First-principles data

When the (001) surface of NbCuTe2 (space group P21/m, monoclinic) (13.8 Å film) is calculated with HISS, the density of states within about 0.2 eV of the Fermi level is 0.177 states/eV per atom.

When a (10-11) film of AuAg4 (about 10 Å thick ({733} on the underlying cubic axes), with Li for the outermost Ag) is calculated with WC, the density of states within about 0.2 eV of the Fermi level is 0.247 states/eV per atom.

We ran DFT (PBEsol) on the (001) surface of Sr2IrN2 (space group I4/mmm, tetragonal) (6.2 Å film) and found that its density of states within about 0.2 eV of the Fermi level is 0.940 states/eV per atom.

We ran r2SCAN meta-GGA on the (010) surface of Zr2TiRuN4 (space group P21/m) (8.0 Å film) and found that its density of states within about 0.2 eV of the Fermi level is 0.336 states/eV per atom.

When Pd4Cu3In2 (space group C2/m, monoclinic) is calculated with HSE06 hybrid DFT, the density of states within about 0.2 eV of the Fermi level is 0.271 states/eV per atom.

We ran HSEsol on Zr4N3 (space group I4/mmm, tetragonal) and found that its density of states within about 0.2 eV of the Fermi level is 0.375 states/eV per atom.

We ran DFT-LDA on the (11-20) surface of Nb4AgSnC2 (space group P-6m2) (7.9 Å film) and found that its density of states within about 0.2 eV of the Fermi level is 0.659 states/eV per atom.

When LaNiSiN (space group P4/nmm, tetragonal) is calculated with HSE06 hybrid DFT, the density of states within about 0.2 eV of the Fermi level is 0.358 states/eV per atom.

When the (100) surface of RhCo2Pt (space group I-4m2, tetragonal) (7.4 Å film) is calculated with HISS, the density of states within about 0.2 eV of the Fermi level is 0.201 states/eV per atom, the spin polarisation near the Fermi level is -9.26 % and the largest spin moment on one atom is 2.577 μB.

When the (001) surface of Au6Sn2Bi (space group C2/c, monoclinic) (7.0 Å film) is calculated with r2SCAN+D3(BJ), the density of states within about 0.2 eV of the Fermi level is 0.326 states/eV per atom.

We ran DFT (PBEsol) on the (0001) surface of VPt3 (space group P63/mmc, hexagonal) (4.5 Å film) and found that its density of states within about 0.2 eV of the Fermi level is 0.997 states/eV per atom, its spin polarisation near the Fermi level is 7.66 % and its largest spin moment on one atom is 0.096 μB.

We ran DFT (PBEsol) on rocksalt tin monoarsenide (space group Fm-3m, cubic) and found that its density of states within about 0.2 eV of the Fermi level is 0.321 states/eV per atom and its mean Fermi velocity is 14.77 10⁵ m/s.